Computed values

| compound | symmetry | system | functional | surface energy [J/m2] |
|---|---|---|---|---|
| NbCoB₂ | No. 62 | (010) face, 6.3 Å film | r²SCAN+rVV10 | 3.68 |